Simulation summary

Task: estimate the PBEsol result for LiBiTi2O6 (R3) (-2% biaxial strain in the (0001) plane) (remark: doubtful).
Answer: reciprocal of the direction-averaged inverse hole effective mass 1.917 m₀

Q: What does PBEsol give for CuGaW2O8 (P2) (-0.75% biaxial strain in the (100) plane) (remark: doubtful)?
A: The reciprocal of the direction-averaged inverse hole effective mass is 1.810 m₀.